Compound & Symmetry & Method & Volume [Å³/atom] \\
\hline
Zr2BiAs & No. 160 & DFT-r2SCAN & 23.1 \\
Y3Rh9GeB2 & No. 164 & DFT-r2SCAN & 15.8 \\
CsUOSe2 & No. 11 & r2SCAN+rVV10 & 31.2 \\
TaV3Ru4 & No. 166 & DFT-r2SCAN & 14.1 \\